Calculated properties

* intermetallic Ca2Ni6In (001) surface (#141), another termination: DFT-r2SCAN surface energy 1.30 J/m²
* zirconium molybdenum gallium boride (Zr3Mo2Ga3B) (#193), (11-20) face: DFT-r2SCAN surface energy 2.02 J/m²
* intermetallic SrPt2 (311) surface (#227): DFT-r2SCAN surface energy 1.22 J/m²
* intermetallic La3Pd4 (11-20) surface (#148), another termination: r2SCAN+rVV10 surface energy 1.24 J/m²
* Th2Au (I4/mcm), (110) surface: DFT-PBE surface energy 1.26 J/m²
* Zr2Ni (I4/mmm), (105) surface, no spin: DFT-r2SCAN (remark: perhaps lowered by a distortion) surface energy 1.82 J/m²
* delta-MoN (P63mc), (20-21) surface: DFT-r2SCAN surface energy 2.43 J/m²
* barium aluminum germanide (BaAlGe) (#187), (10-12) face: r2SCAN+rVV10 surface energy 0.93 J/m²
* full-Heusler PbPd2Y (331) surface: r2SCAN+rVV10 surface energy 1.37 J/m²
* Ac2MgSiAs (P4/nmm), (001) surface: DFT-r2SCAN surface energy 0.69 J/m²
* intermetallic Ba2Ru (110) surface (#225): r2SCAN+rVV10 (remark: perhaps lowered by a distortion) surface energy 0.54 J/m²
* intermetallic KHf4Os3Au2 (001) surface (#123), another termination: DFT-r2SCAN surface energy 0.87 J/m²
* KLa2Pa2As5 (R-3m), (0001) surface, another cut: DFT-PBE surface energy 0.55 J/m²
* mercury telluride (Hg3Te2) (#164), (10-10) face: DFT-r2SCAN (remark: perhaps lowered by a distortion) surface energy 0.09 J/m²
* lithium dysprosium selenide (LiDySe2) (#166), (0001) face: DFT-r2SCAN surface energy 0.32 J/m²
* scandium hafnium nitride (Sc2Hf9N12) (#166), (0001) face: DFT-r2SCAN surface energy 0.11 J/m²
* Nb3S4Se2 (0001) surface (#187): DFT-PBE surface energy 0.01 J/m²
* LaRhSi2 (Cmcm), (021) surface: r2SCAN+rVV10 surface energy 1.69 J/m²
* rock-salt VH (Fm-3m), (311) surface: DFT-r2SCAN surface energy 1.84 J/m²
* strontium nickel germanide (SrNi2Ge2) (#139), (103) face, without spin polarization: r2SCAN+rVV10 surface energy 1.11 J/m²
* intermetallic Th2Ni (101) surface (#140), without spin polarization: DFT-PBE surface energy 1.20 J/m²
* ZrGa2Al (I-4m2), (101) surface: DFT-r2SCAN surface energy 1.45 J/m²
* scandium tantalum carbide (ScTaC2) (#166), (10-14) face: DFT-r2SCAN surface energy 1.62 J/m²
* potassium barium arsenide (KBaAs) (#216), (211) face: r2SCAN+rVV10 (remark: may be polar) surface energy 0.58 J/m²
* intermetallic Li2AcRh3 (10-11) surface (#191): DFT-r2SCAN surface energy 1.09 J/m²
* LaNi2Si2 (I4/mmm), (001) surface, no spin: r2SCAN+rVV10 surface energy 1.69 J/m²
* intermetallic BaPaIr2 (331) surface (#225): DFT-r2SCAN surface energy 0.11 J/m²
* delta-Ni2Si (101) surface, without spin polarization: DFT-r2SCAN surface energy 2.04 J/m²
* intermetallic ZrPd2 (110) surface (#139): DFT-r2SCAN surface energy 1.51 J/m²
* Cu3Au-type Ir3Nb (111) surface: DFT-r2SCAN surface energy 2.81 J/m²
* Al2MgS2Se2 (0001) surface (#166): r2SCAN+rVV10 surface energy 0.13 J/m²
* NiSnZr half-Heusler (110) surface, without spin polarization: r2SCAN+rVV10 surface energy 2.26 J/m²